Simulation summary

We ran r2SCANh on GdCd4O(BO3)3 (Cm, monoclinic) and found that its m_spin(Gd) is 6.86 μB.